Simulation summary

r2SCAN+U+rVV10 run on B2 F8 Mn1 (space group C2/m, No. 12) finished: Mn 3d PDOS per atom integrated over occupied states = 5.1, DOS-weighted average of E − E_VBM over occupied Mn 3d states = -1.36 eV, B 2p PDOS per atom integrated over occupied states = 0.8, DOS-weighted average of E − E_VBM over occupied B 2p states = -6.03 eV, F 2p PDOS per atom integrated over occupied states = 5.5, DOS-weighted average of E − E_VBM over occupied F 2p states = -3.78 eV
HSE06 run on Li10 O9 Zn4 (space group P4₂/nmc, No. 137) finished: calculated energy band gap = 4.1 eV